Simulation summary

rev-vdW-DF2 predicts that Sb2As2Te3 (Pm) has a ΔH_f of -0.03 eV atom⁻¹.

DFT (r2SCAN) predicts that the point defect Rh(Ti) (15-fold site) in titanium germanide Ti5Ge3 (P63/mcm) (1/20 substitution) has a D(E) averaged from about 0.4 eV below to about 0.4 eV above E_F of 0.717 states/eV per atom.

DFT (r2SCAN) predicts that the point defect Pd(Ga)[0] in intermetallic Pd4Cu3Ga (I4/mmm) (32-atom host supercell) has an average outward displacement of the defect's nearest neighbors of 0.084 Å and a largest displacement of a host atom of 0.105 Å.

DFT (r2SCAN) gives the intermetallic Co6PdNi(11-20) surface (P3m1) (5.0 Å thick layer) (remark: doubtful) a spin polarization near the Fermi level of -73.20 %.